Calculated properties

Task: estimate the DFT-PBEsol result for C1 N2 Nb2 V1 (Cm).
Answer: polycrystalline longitudinal elastic wave velocity v$_{l}$ 8.714 km s⁻¹, transverse sound velocity v$_{t}$ of the polycrystalline aggregate 5.017 km s⁻¹ and Debye temperature from elastic constants 766.4 K

Task: estimate the DFT-PBEsol result for Ca1 Ni4 O2 S6 (R$\bar{3}$m).
Answer: polycrystalline longitudinal elastic wave velocity v$_{l}$ 4.877 km s⁻¹, transverse sound velocity v$_{t}$ of the polycrystalline aggregate 2.493 km s⁻¹ and Debye temperature from elastic constants 316.1 K

Q: What does DFT-HSE06 give for HfRuCoGa (F-43m)?
A: The polycrystalline longitudinal elastic wave velocity v$_{l}$ is 5.573 km s⁻¹, the transverse sound velocity v$_{t}$ of the polycrystalline aggregate is 3.191 km s⁻¹ and the Debye temperature from elastic constants is 435.4 K.

Q: What does DFT-PBEsol give for ordered TaSi$_{0.5}$Ge$_{1.5}$ (C2)?
A: The polycrystalline longitudinal elastic wave velocity v$_{l}$ is 5.184 km s⁻¹, the transverse sound velocity v$_{t}$ of the polycrystalline aggregate is 2.943 km s⁻¹ and the Debye temperature from elastic constants is 390.5 K.

Q: What does DFT-PBEsol give for Cd1 Pt4 Sc2 Zn1 (Cmmm) (remark: doubtful: it relaxed to a cell whose proportions differ from the given one's by over 8%)?
A: The polycrystalline longitudinal elastic wave velocity v$_{l}$ is 4.489 km s⁻¹, the transverse sound velocity v$_{t}$ of the polycrystalline aggregate is 2.360 km s⁻¹ and the Debye temperature from elastic constants is 311.9 K.

Q: What does SevenNet-0 (machine-learned potential) give for C1 Sc6 Sn2 (Fm$\bar{3}$m)?
A: The polycrystalline longitudinal elastic wave velocity v$_{l}$ is 4.328 km s⁻¹, the transverse sound velocity v$_{t}$ of the polycrystalline aggregate is 1.590 km s⁻¹ and the Debye temperature from elastic constants is 197.1 K.

Q: What does PET-OMAD-S (machine-learned potential) give for Hf1 Mg1 Pd2 (Fm$\bar{3}$m)?
A: The polycrystalline longitudinal elastic wave velocity v$_{l}$ is 4.281 km s⁻¹, the transverse sound velocity v$_{t}$ of the polycrystalline aggregate is 2.043 km s⁻¹ and the Debye temperature from elastic constants is 267.6 K.

Task: estimate the PET-OMAD-S (machine-learned potential) result for face-centered cubic gold.
Answer: polycrystalline longitudinal elastic wave velocity v$_{l}$ 3.089 km s⁻¹, transverse sound velocity v$_{t}$ of the polycrystalline aggregate 0.954 km s⁻¹ and Debye temperature from elastic constants 126.0 K
As measured, Au (Fm-3m) has a longitudinal speed of sound of 3.25 km/s, a transverse speed of sound of 1.2 km/s (approximate) and a Debye temperature of 170 K (fcc).

Task: estimate the PET-OMAD-S+D3(BJ) (machine-learned potential) result for half-Heusler TiIrSb (F$\bar{4}$3m).
Answer: polycrystalline longitudinal elastic wave velocity v$_{l}$ 4.285 km s⁻¹, transverse sound velocity v$_{t}$ of the polycrystalline aggregate 1.960 km s⁻¹ and Debye temperature from elastic constants 249.1 K

Q: What does DFT-PBEsol give for Na4Be4As3P (Imm2)?
A: The polycrystalline longitudinal elastic wave velocity v$_{l}$ is 5.738 km s⁻¹, the transverse sound velocity v$_{t}$ of the polycrystalline aggregate is 3.522 km s⁻¹ and the Debye temperature from elastic constants is 440.9 K.

Task: estimate the DFT-PBEsol result for Ag3In3Te5Se (Cm).
Answer: polycrystalline longitudinal elastic wave velocity v$_{l}$ 3.497 km s⁻¹, transverse sound velocity v$_{t}$ of the polycrystalline aggregate 1.724 km s⁻¹ and Debye temperature from elastic constants 196.2 K

Task: estimate the PET-OMat-S (machine-learned potential) result for Cu1 Li1 Se1 (F$\bar{4}$3m).
Answer: polycrystalline longitudinal elastic wave velocity v$_{l}$ 4.516 km s⁻¹, transverse sound velocity v$_{t}$ of the polycrystalline aggregate 2.279 km s⁻¹ and Debye temperature from elastic constants 298.5 K

Q: What does DFT-PBEsol give for La2Ta3NbIr4 (C222)?
A: The polycrystalline longitudinal elastic wave velocity v$_{l}$ is 4.253 km s⁻¹, the transverse sound velocity v$_{t}$ of the polycrystalline aggregate is 2.061 km s⁻¹ and the Debye temperature from elastic constants is 250.9 K.

Q: What does PET-MAD-S 1.6+D3(BJ) (machine-learned potential) give for FrCdCl3 (Pm-3m)?
A: The polycrystalline longitudinal elastic wave velocity v$_{l}$ is 3.572 km s⁻¹, the transverse sound velocity v$_{t}$ of the polycrystalline aggregate is 1.934 km s⁻¹ and the Debye temperature from elastic constants is 209.8 K.

Q: What does PET-OMAD-S (machine-learned potential) give for C1 Ga2 Sc6 (Fm$\bar{3}$m)?
A: The polycrystalline longitudinal elastic wave velocity v$_{l}$ is 5.936 km s⁻¹, the transverse sound velocity v$_{t}$ of the polycrystalline aggregate is 3.598 km s⁻¹ and the Debye temperature from elastic constants is 445.0 K.

Q: What does DFT-PBEsol give for Be2 Cd1 Mg3 Te6 (Cm)?
A: The polycrystalline longitudinal elastic wave velocity v$_{l}$ is 3.768 km s⁻¹, the transverse sound velocity v$_{t}$ of the polycrystalline aggregate is 1.913 km s⁻¹ and the Debye temperature from elastic constants is 207.1 K.